Calculated properties

With harmonic transition-state theory on optB88-vdW//rev-vdW-DF2, we obtain for the reaction Ru(acac)2(CO)2* → Ru(acac)2(CO)* + CO* on Ru(0001) precovered with 3.8 NH per nm² (1.59 nm² cell, acac: acetylacetonate) (remark: the same calculation in rev-vdW-DF2 missed its lab check on clean surfaces' barriers; any barrier to entering the layer is left out; may be too fast, as any rise to the separated fragments isn't counted) a log₁₀ of the reaction probability per gas-surface collision at 300 °C, without blocking by the layer of 0.0.
With r²SCAN + one-dimensional multiphonon theory with HSE06 coupling, we obtain for a N substitutional on O in rutile germanium dioxide (net spin 1 μB at charge +2 and 0 μB at charge +1, in a metastable form at charge +2) (remark: one charge is never the lowest (negative U); one charge would lose its carrier to a band; other routes probably dominate; such values missed their lab check badly, and real capture can be far faster) a direct non-radiative multiphonon capture cross-section for electrons at 300 K, defect initially in charge state +2 of 6.2e-16 cm².
Calculations on an extra P atom in amorphous TaB2 (relaxed from the largest voids, mean over sites) with RPBE on r²SCAN geometries (remark: not checked against measurements; a learned potential made the glass) yield an E_sol (ref. bulk P) of 1.17 eV.
Calculations on S on O's site in monoclinic HfO2 (P21/c) (threefold O site, neutral, S relaxed off the site) with r²SCAN + T-matrix (remark: not checked against measurements; the host's anharmonic force constants fit less well than usual) yield a first (lowest) phonon-scattering resonance frequency, from phase shifts, whether sharp or broad of 5.6 THz.
Calculations on a Mn substitutional on Si in sinoite (disilicon dinitride oxide) (net spin 4 μB at charge -1 and 5 μB at charge -2) with HSE06 (remark: such barriers missed their lab check, and real ones can be far lower) yield an E_b,n (classical, CC diagram, q = -1 before capture) of 0.81 eV, a non-radiative electron-capture barrier by Marcus theory, starting from charge state -1 of 0.71 eV and a Marcus activation energy for hole capture by the defect in charge state -2 of 1.75 eV.
With G0W0 from r²SCAN + r²SCAN relaxation energies, we obtain for a Bi substitutional on As in InAl3As4 (P-43m, no. 215) (an ordered alloy) (remark: not converged with the cell's size; spin-orbit coupling matters here, and is left out; a charge may not be stable; not checked against measurements) a (+/0) thermodynamic transition level above the valence band edge of -0.07 eV.
Calculations on polar o-HfO2 with 6.25% of the cations replaced by Gd and 1.56% of the O sites left vacant as compensation ((001) film at +1% biaxial strain, one quasi-random Hf30Gd2O63 cell, uniform polarization reversal with oxygen crossing the cation planes, through Pbcm) with r²SCAN (remark: the same calculation in r2SCAN+rVV10 missed its lab check; real films switch at far lower fields) yield a forward intrinsic coercive field (maximum-slope estimate from the switching path) of 18.9 MV/cm and a backward intrinsic coercive field (maximum-slope estimate from the switching path) of 18.8 MV/cm.
Calculations on Tc on Si's site in β-Si3N4 (P63/m) (charge -2, spin 1/2, about C1 symmetry, nucleus: N with 2 Si at 1.64 Å and 1 Tc at 2.05 Å, 2.05 Å from the atom with the most spin) with PBEsol on HSE06 geometries (remark: the sign means little, as η is near 1) yield an e²Qq/h (¹⁴N) of -1.09 MHz.